Relaxed structures from a DFT study of P substituting for Cu at the coincidence interface of Al-terminated θ-CuAl2(001) with Ta-terminated WC-type TaN(0001)

They can include metastable forms and reference structures, such as a clean host or a free molecule. Learned potentials proposed many of the starting structures, and made any amorphous part.

A slab (Al62Cu30N45PTa60), relaxed in r2SCAN with the first 48 atoms held:
198
Lattice="6.0007 6.0007 0 -12.0015 6.0007 0 0 0 35.52" pbc="T T F"
N 1.68 2.054 13.746
N -9.531 5.256 13.701
N -1.928 5.659 13.749
N 5.671 6.046 13.747
N -4.745 6.469 13.737
N -7.523 7.259 13.728
N -5.535 9.249 13.729
N -1.137 2.862 13.8
N -3.934 3.651 13.75
N 3.668 4.057 13.757
N -6.737 4.447 13.77
N 0.883 4.844 13.791
N 2.879 6.842 13.792
N 0.071 7.654 13.776
N -2.721 8.462 13.771
Ta -2.366 4.076 15.233
Ta -5.137 4.861 15.187
Ta -7.973 5.676 15.172
Ta -0.339 6.023 15.22
Ta -10.721 6.429 15.155
Ta -3.154 6.846 15.186
Ta 1.687 8.048 15.224
Ta -8.712 8.436 15.191
Ta -3.969 9.682 15.174
Ta -6.727 10.421 15.196
Ta -1.525 1.22 15.271
Ta 0.488 3.234 15.269
Ta 2.478 5.23 15.32
Ta -5.948 7.657 15.251
Ta -1.124 8.832 15.311
Cu -6.841 4.748 17.242
Cu -3.059 8.53 17.239
Cu -9.945 7.494 17.337
Cu -5.804 11.642 17.342
Cu -2.603 2.602 17.419
Cu -0.912 4.29 17.423
Al -4.739 3.614 17.632
Al -9.335 5.018 17.601
Al -1.927 6.425 17.613
Al -4.758 6.456 17.589
Al 0.818 6.852 17.598
Al -8.035 9.699 17.561
Al -7.471 7.071 17.698
Al -5.394 9.16 17.7
Al -0.283 1.967 17.804
Al 1.44 4.119 17.8
Al 3.557 6.237 17.795
Al -1.16 8.836 18.72
Ta -1.534 1.257 6.513
Ta 0.467 3.257 6.513
Ta -2.331 4.054 6.514
Ta -5.13 4.853 6.507
Ta 2.467 5.257 6.514
Ta -7.932 5.655 6.5
Ta -0.331 6.055 6.515
Ta -10.735 6.458 6.503
Ta -3.13 6.854 6.507
Ta -5.932 7.655 6.5
Ta 1.67 8.055 6.515
Ta -8.734 8.458 6.504
Ta -1.129 8.854 6.508
Ta -3.931 9.655 6.5
Ta -6.734 10.458 6.504
N 1.665 2.059 7.98
N -1.133 2.856 7.989
N -3.932 3.654 7.987
N 3.666 4.059 7.981
N -6.732 4.454 7.979
N 0.868 4.857 7.99
N -9.534 5.257 7.973
N -1.931 5.655 7.987
N 5.665 6.059 7.98
N -4.732 6.455 7.978
N 2.868 6.856 7.99
N -7.534 7.257 7.973
N 0.069 7.655 7.988
N -2.731 8.455 7.979
N -5.534 9.258 7.973
Ta -1.528 1.251 9.416
Ta 0.472 3.252 9.416
Ta -2.326 4.05 9.414
Ta -5.126 4.849 9.405
Ta 2.473 5.251 9.417
Ta -7.927 5.65 9.396
Ta -0.326 6.05 9.416
Ta -10.729 6.452 9.398
Ta -3.125 6.85 9.405
Ta -5.927 7.651 9.397
Ta 1.674 8.05 9.416
Ta -8.729 8.452 9.401
Ta -1.125 8.849 9.409
Ta -3.927 9.65 9.396
Ta -6.729 10.452 9.401
N -9.531 5.253 10.846
N 1.668 2.058 10.859
N -1.13 2.853 10.879
N -3.93 3.651 10.87
N 3.667 4.057 10.863
N -6.73 4.449 10.861
N 0.871 4.853 10.88
N -1.928 5.653 10.87
N 5.666 6.056 10.86
N -4.731 6.454 10.858
N 2.871 6.853 10.88
N -7.53 7.255 10.851
N 0.07 7.653 10.875
N -2.726 8.454 10.861
N -5.531 9.254 10.851
Ta -1.529 1.252 12.337
Ta 0.471 3.251 12.337
Ta -2.327 4.05 12.325
Ta -5.129 4.849 12.31
Ta 2.473 5.251 12.34
Ta -7.926 5.649 12.295
Ta -0.324 6.051 12.329
Ta -10.73 6.453 12.293
Ta -3.126 6.852 12.31
Ta -5.928 7.652 12.303
Ta 1.673 8.048 12.33
Ta -8.728 8.453 12.304
Ta -1.126 8.85 12.333
Ta -3.925 9.65 12.295
Ta -6.73 10.452 12.305
Cu -9.16 8.415 19.321
Cu -6.739 10.838 19.306
Cu -3.763 1.94 19.361
Cu -6.276 5.257 19.432
Cu -0.305 5.438 19.39
Cu -3.523 7.959 19.43
Al -2.256 3.914 19.851
Al -10.639 6.328 19.864
Al -1.507 1.143 20.386
Al 0.545 3.19 20.414
Al -8.666 4.397 20.598
Al -7.375 7.224 20.624
Al -5.461 9.139 20.616
Al -5.478 3.154 20.721
Al 3.398 4.287 20.729
Al -4.203 5.932 20.68
Al 1.524 6.13 20.808
Al -1.428 7.189 20.788
Cu -6.415 11.223 21.626
Cu -9.483 8.095 21.651
Cu -3.427 2.226 21.753
Cu -0.566 5.109 21.816
Cu -6.457 5.21 21.783
Cu -3.468 8.197 21.768
Al 0.457 1.253 22.763
Al 1.514 4.188 22.927
Al 3.449 6.138 22.902
Al -7.391 9.116 22.896
Al -1.435 9.163 22.944
Al -1.434 3.117 23.048
Al -4.437 4.227 22.952
Al -8.527 6.112 22.957
Al -5.454 7.24 23.016
Al -4.462 10.236 22.981
Al -2.585 6.141 23.074
Al 0.442 7.149 23.091
Cu -6.507 11.206 24.027
Cu -9.449 8.156 24.066
Cu -3.453 8.306 24.148
Cu -3.506 2.22 24.202
Cu -6.462 5.2 24.159
Cu -0.585 5.151 24.4
Cu -5.744 9.097 25.044
Al -10.545 6.192 25.101
Al 0.639 3.069 25.212
Al -8.555 4.329 25.246
Al -1.525 0.976 25.259
Al -5.771 3.027 25.271
Al 3.589 4.099 25.284
Al -7.42 7.242 25.303
Al 1.581 5.998 25.38
Al -1.723 7.185 25.426
Al -3.607 4.644 25.499
Cu -1.67 3.277 25.759
Al -4.571 7.068 25.859
Cu -3.699 2.051 26.618
Cu -6.153 5.269 26.551
Cu -9.511 7.982 26.69
Cu -6.392 11.107 26.659
Al -1.023 5.098 27.21
Al 0.053 1.572 27.45
Al -9.971 5.378 27.536
Al 0.08 7.436 27.488
Al 1.562 4.194 27.594
Al -5.13 9.033 27.588
Al 3.5 6.109 27.675
Al -1.683 9.7 27.731
Al -7.758 6.624 27.939
Al -7.856 9.444 27.891
Al -4.814 3.76 28.04
Al -2.631 7.252 28.003
Al -2.101 2.859 28.323
Al -5.073 6.38 28.506
P -6.538 8.112 29.401
Al -2.914 5.08 29.498

A slab (Al62Cu31N45Ta60), relaxed in r2SCAN with the first 48 atoms held:
198
Lattice="6.0007 6.0007 0 -12.0015 6.0007 0 0 0 35.52" pbc="T T F"
N 1.68 2.054 13.746
N -9.531 5.256 13.701
N -1.928 5.659 13.749
N 5.671 6.046 13.747
N -4.745 6.469 13.737
N -7.523 7.259 13.728
N -5.535 9.249 13.729
N -1.137 2.862 13.8
N -3.934 3.651 13.75
N 3.668 4.057 13.757
N -6.737 4.447 13.77
N 0.883 4.844 13.791
N 2.879 6.842 13.792
N 0.071 7.654 13.776
N -2.721 8.462 13.771
Ta -2.366 4.076 15.233
Ta -5.137 4.861 15.187
Ta -7.973 5.676 15.172
Ta -0.339 6.023 15.22
Ta -10.721 6.429 15.155
Ta -3.154 6.846 15.186
Ta 1.687 8.048 15.224
Ta -8.712 8.436 15.191
Ta -3.969 9.682 15.174
Ta -6.727 10.421 15.196
Ta -1.525 1.22 15.271
Ta 0.488 3.234 15.269
Ta 2.478 5.23 15.32
Ta -5.948 7.657 15.251
Ta -1.124 8.832 15.311
Cu -6.841 4.748 17.242
Cu -3.059 8.53 17.239
Cu -9.945 7.494 17.337
Cu -5.804 11.642 17.342
Cu -2.603 2.602 17.419
Cu -0.912 4.29 17.423
Al -4.739 3.614 17.632
Al -9.335 5.018 17.601
Al -1.927 6.425 17.613
Al -4.758 6.456 17.589
Al 0.818 6.852 17.598
Al -8.035 9.699 17.561
Al -7.471 7.071 17.698
Al -5.394 9.16 17.7
Al -0.283 1.967 17.804
Al 1.44 4.119 17.8
Al 3.557 6.237 17.795
Al -1.16 8.836 18.72
Ta -1.534 1.257 6.513
Ta 0.467 3.257 6.513
Ta -2.331 4.054 6.514
Ta -5.13 4.853 6.507
Ta 2.467 5.257 6.514
Ta -7.932 5.655 6.5
Ta -0.33 6.055 6.515
Ta -10.735 6.457 6.503
Ta -3.13 6.854 6.507
Ta -5.932 7.655 6.5
Ta 1.67 8.055 6.515
Ta -8.734 8.458 6.504
Ta -1.129 8.854 6.508
Ta -3.931 9.655 6.5
Ta -6.734 10.458 6.504
N 1.665 2.059 7.98
N -1.133 2.856 7.989
N -3.932 3.654 7.987
N 3.666 4.059 7.981
N -6.732 4.454 7.979
N 0.868 4.856 7.99
N -9.534 5.257 7.973
N -1.931 5.655 7.987
N 5.665 6.059 7.98
N -4.732 6.455 7.978
N 2.868 6.856 7.99
N -7.534 7.257 7.973
N 0.069 7.655 7.988
N -2.731 8.455 7.979
N -5.534 9.258 7.973
Ta -1.528 1.251 9.416
Ta 0.472 3.252 9.416
Ta -2.326 4.05 9.414
Ta -5.126 4.849 9.405
Ta 2.473 5.251 9.417
Ta -7.927 5.65 9.396
Ta -0.326 6.05 9.416
Ta -10.729 6.452 9.398
Ta -3.125 6.85 9.405
Ta -5.927 7.651 9.397
Ta 1.674 8.05 9.416
Ta -8.729 8.452 9.401
Ta -1.125 8.849 9.409
Ta -3.927 9.65 9.396
Ta -6.729 10.452 9.401
N -9.531 5.253 10.846
N 1.668 2.058 10.859
N -1.13 2.853 10.879
N -3.93 3.651 10.87
N 3.667 4.057 10.863
N -6.73 4.449 10.861
N 0.871 4.853 10.88
N -1.928 5.653 10.87
N 5.666 6.056 10.86
N -4.731 6.454 10.858
N 2.871 6.853 10.88
N -7.53 7.255 10.851
N 0.07 7.653 10.875
N -2.726 8.453 10.861
N -5.531 9.254 10.851
Ta -1.529 1.252 12.337
Ta 0.471 3.251 12.337
Ta -2.327 4.05 12.325
Ta -5.129 4.849 12.31
Ta 2.473 5.251 12.34
Ta -7.926 5.649 12.294
Ta -0.324 6.051 12.329
Ta -10.73 6.453 12.293
Ta -3.126 6.852 12.31
Ta -5.928 7.652 12.303
Ta 1.673 8.048 12.33
Ta -8.728 8.453 12.304
Ta -1.126 8.85 12.333
Ta -3.925 9.65 12.295
Ta -6.73 10.452 12.305
Cu -9.155 8.41 19.326
Cu -6.731 10.83 19.307
Cu -3.763 1.935 19.357
Cu -6.274 5.253 19.434
Cu -0.301 5.433 19.388
Cu -3.522 7.955 19.428
Al -2.249 3.905 19.845
Al -10.637 6.326 19.872
Al -1.498 1.132 20.385
Al 0.552 3.18 20.417
Al -8.659 4.394 20.609
Al -7.367 7.22 20.632
Al -5.452 9.134 20.625
Al -5.481 3.145 20.717
Al 3.414 4.276 20.736
Al -4.197 5.928 20.678
Al 1.534 6.12 20.802
Al -1.426 7.185 20.781
Cu -6.407 11.216 21.631
Cu -3.419 2.215 21.74
Cu -9.469 8.095 21.664
Cu -0.56 5.104 21.805
Cu -6.448 5.208 21.796
Cu -3.459 8.186 21.768
Al 0.476 1.242 22.766
Al -4.431 4.207 22.927
Al 1.524 4.179 22.931
Al 3.463 6.13 22.901
Al -7.378 9.116 22.921
Al -1.421 9.151 22.944
Al -1.419 3.102 23.029
Al -8.502 6.115 22.979
Al -5.446 7.24 23.026
Al -4.447 10.222 22.987
Al -2.58 6.126 23.067
Al 0.458 7.14 23.089
Cu -6.495 11.192 24.033
Cu -9.417 8.16 24.088
Cu -3.491 2.204 24.186
Cu -6.436 5.197 24.186
Cu -3.443 8.277 24.153
Cu -0.555 5.138 24.365
Al -10.518 6.187 25.085
Cu -5.691 9.106 25.095
Al -1.48 1 25.245
Al 0.645 3.062 25.224
Al -8.554 4.317 25.228
Al -5.766 3.005 25.262
Al 3.645 4.064 25.364
Al -3.651 4.665 25.428
Al 1.614 5.977 25.367
Al -7.398 7.225 25.383
Al -1.705 7.151 25.428
Cu -1.697 3.312 25.718
Al -4.535 7.096 25.961
Cu -3.675 2.037 26.608
Cu -6.103 5.274 26.584
Cu -6.337 11.115 26.649
Cu -9.467 7.959 26.724
Al -0.913 5.068 27.166
Al 0.109 1.545 27.459
Al -9.902 5.418 27.503
Al 0.096 7.437 27.486
Al 1.639 4.186 27.569
Al 3.548 6.098 27.65
Al -5.005 9.077 27.704
Al -1.67 9.665 27.701
Al -4.754 3.746 28.02
Al -2.605 7.204 28.024
Al -7.795 9.46 27.982
Al -7.704 6.581 28.114
Al -2.038 2.837 28.292
Al -5.051 6.291 28.744
Cu -6.42 8.1 29.379
Al -2.819 5.018 29.504
